Simulation summary

Task: estimate the PET-OMat-S (machine-learned potential) result for LaSeF (lanthanum fluoride selenide) [P63/mmc] ((0001) plane strained biaxially by +2%).
Answer: volume 21.9 Å³/atom